DFT results

Q: What does r²SCAN give for Zr2Ti2Zn (C2/c)?
A: The electron occupation of the 4d subshell per zirconium atom is 3.4, the DOS-weighted average of E − EF over occupied Zr 4d states is -1.45 eV, the electron occupation of the 3d subshell per titanium atom is 2.9, the DOS-weighted average of E − EF over occupied Ti 3d states is -1.19 eV, the electron occupation of the 3d subshell per zinc atom is 9.9 and the DOS-weighted average of E − EF over occupied Zn 3d states is -6.97 eV.

Task: estimate the r2SCAN+rVV10 result for Eu4Sb2O (I4/mmm).
Answer: electron occupation of the 5d subshell per europium atom 1.3, DOS-weighted average of E − EF over occupied Eu 5d states -3.35 eV, electron occupation of the 4f subshell per europium atom 6.9, DOS-weighted average of E − EF over occupied Eu 4f states -0.48 eV, electron occupation of the 5s subshell per antimony atom 1.4 and DOS-weighted average of E − EF over occupied Sb 5s states -9.31 eV

Task: estimate the r²SCAN result for VFeRu3 (P-1).
Answer: electron occupation of the 3d subshell per vanadium atom 3.8, DOS-weighted average of E − EF over occupied V 3d states -2.03 eV, electron occupation of the 3d subshell per iron atom 6.6, DOS-weighted average of E − EF over occupied Fe 3d states -2.90 eV, electron occupation of the 4d subshell per ruthenium atom 7.3 and DOS-weighted average of E − EF over occupied Ru 4d states -3.02 eV

Q: What does r²SCAN give for RuCu2Zn8 (C2/m)?
A: The electron occupation of the 4d subshell per ruthenium atom is 8.1, the DOS-weighted average of E − EF over occupied Ru 4d states is -2.20 eV, the electron occupation of the 3d subshell per copper atom is 9.8, the DOS-weighted average of E − EF over occupied Cu 3d states is -3.53 eV, the electron occupation of the 3d subshell per zinc atom is 10 and the DOS-weighted average of E − EF over occupied Zn 3d states is -7.82 eV.